First-principles data

According to r2SCAN+rVV10, wurtzite-type GaN (-1% biaxial strain in the (0001) plane of the film) (remark: not checked against measurements) has a static k value perpendicular to the c-axis at fixed strain of 9.27 and a κ33 (static, fixed strain) of 10.42.